Rh3PtSi2 in Pmc21; r2SCAN; CIE L* 77; a* 0.00; CIELAB yellow-blue coordinate b* 3; CIELAB chroma 3
GaCuSrSi$_2$ in I$\bar{4}$m2, No. 119; r2SCAN; CIE L* 77; a* -5; CIELAB yellow-blue coordinate b* -3; CIELAB chroma 6